Formula, Functional, hop reaction energy (E_FS − E_IS) [eV], Migration barrier [eV]
"S hopping along Si¹⁺-Si³⁺-O at a Si(001)/SiO2 interface, model A (entry 48: Si-Si 2.38 Å, Si-O-Si 147°)", PET-MAD (a learned potential), 3.57, 4.25
"boron atom migrating along Si(III)-Si(III)-O at the interface of (001)-oriented silicon with SiO2 (model B, entry no. 2, Si-Si distance of 2.26 Å and Si-O-Si angle of 125 degrees)", PET-MAD (a learned potential), -2.97, 0.848
"germanium migration along the Si⁰–Si³⁺–O pathway in model A of the interface between (001) silicon and SiO2 (entry 2, with Si–Si bond length 2.33 Å and Si–O–Si bond angle 124°) under an applied strain of +6.0%", HSE06, 2.00, 2.27
"silicon atom hopping along the O-Si⁴⁺-O linkage in model E of the amorphous SiO2 network (around site 32, Si-O-Si bond angles of 120° and 133°) at a strain of +1.0%", PET-MAD (a learned potential), 0.432, 1.16
"O hopping along O-Si⁴⁺-O at a Si(001)/SiO2 interface, model B (around 5: Si-O-Si 125° and 134°)", PET-MAD (a learned potential), -0.628, 0.354